DFT results

We ran rev-vdW-DF2 on *NO → *N + *O on the mixed N/Ti-terminated TiN(100) surface (remark: not checked against measurements) and found that its ΔE of reaction with adsorbates at infinite separation is -1.08 eV.

We ran RPBE//rev-vdW-DF2 on Cl transfer from adsorbed MoCl3 to the Mo/Si-terminated tetragonal MoSi2(110) surface to give MoCl2* and Cl* (remark: this method puts whole depositions too far uphill) and found that its ΔE of reaction with adsorbates at infinite separation is -0.09 eV.

When the reaction O-Hf(NEtMe)3* + H → O-Hf(NEtMe)2* + HNEtMe (ligand's removal by a hydrogen atom; following O-H* + Hf(NEtMe)4 → O-Hf(NEtMe)3* + HNEtMe; the grafted Hf is bonded to one O and one OH of the surface) on α-cristobalite SiO2(101) with 4.9 single silanols per nm² (1.63 nm² cell) is calculated with HSE06-D3(BJ)//r²SCAN+rVV10 (remark: not checked against measurements), the energy of the separated products relative to the separated reactants is 0.20 eV.

We ran RPBE//rev-vdW-DF2 on MoF6(a) → MoF5(a) + F(a) on the Mo(111) facet (remark: this method puts whole depositions too far uphill) and found that its ΔE of reaction with adsorbates at infinite separation is -1.73 eV.

When SiF(CH3)3(a) → Si(CH3)3(a) + F(a) on the W(110) facet is calculated with rev-vdW-DF2 (remark: not checked against measurements), the ΔE of reaction with adsorbates at infinite separation is -0.49 eV.

When the reaction Ru(tmm)(CO)3 → Ru(tmm)(CO)2* + CO (Ru(tmm)(CO)3 = tricarbonyl(trimethylenemethane)ruthenium) at a full inhibitor layer of pyridine (bound by pyridine + H* → C5H6N*; 1.4 per nm²) on amorphous TiO2 with 4.1 OH per nm² (1.46 nm² cell) is calculated with ωB97M-V//r²SCAN+rVV10 (remark: not checked against measurements; one patch of a glass that a learned potential made; the reference layer relaxed to a lower form; the separated products may be too high), the reaction energy between isolated reactants and isolated products is 0.32 eV.

We ran RPBE//rev-vdW-DF2 on AlH3(a) → AlH2(a) + H(a) on the Ru(0001) facet (remark: this method puts whole depositions too far uphill) and found that its ΔE of reaction with adsorbates at infinite separation is 0.00 eV.

When the dissociation of adsorbed SiClF2 into adsorbed SiF2 and adsorbed Cl on the Ru/Si-terminated (110) surface of CsCl-type RuSi is calculated with r²SCAN+rVV10//rev-vdW-DF2 (remark: not checked against measurements), the ΔE of reaction with adsorbates at infinite separation is 0.58 eV.